First-principles data

rev-vdW-DF2//r²SCAN+rVV10 gives the reaction 1/2 S2(g) → S(surface) on Au(100) surface carrying 8.9 adsorbed sulfur atoms per nm², with no termination before adsorption (1.34 nm² cell) (remark: r2SCAN+rVV10 missed its lab check; a rebuilt layer, which a real surface needn't reach) an average ΔE of reaction over the coverage range from zero to the present coverage of -1.00 eV and an avg. reaction energy, initial coverage 5.9 nm⁻², final coverage as stated of -0.64 eV.

rev-vdW-DF2//r²SCAN+rVV10 predicts that the reaction 1/2 Cl2(g) → Cl(surface) on Cl adsorbed on clean diamond C(100)-2×1 with unbuckled dimers, 11.9 atoms/nm² (1.01 nm² cell) (remark: r2SCAN+rVV10 missed its lab check on metals; r2SCAN+rVV10's magnetism here may be an artefact) has an average ΔE of reaction over the coverage range from zero to the present coverage of -1.28 eV and an avg. reaction energy, initial coverage 7.9 nm⁻², final coverage as stated of 0.21 eV.

r²SCAN+rVV10 gives the reaction I(g) → I(surface) on initially bare Al(100), after adsorbing 0.8 I per nm² (1.27 nm² cell) (remark: this method missed its lab check) an average ΔE of reaction over the coverage range from zero to the present coverage of -2.47 eV.

HSE06//r²SCAN+rVV10 predicts that the reaction H(surface) + HBr(g) → Br(surface) + H2(g) on Ge(111), with one H on each top Ge atom, after replacing 7.2 H per nm² by Br (1.25 nm² cell) (remark: r2SCAN+rVV10 missed its lab check on metals) has an average ΔE of reaction over the coverage range from zero to the present coverage of -0.54 eV and an avg. reaction energy, initial coverage 4.8 nm⁻², final coverage as stated of -0.39 eV.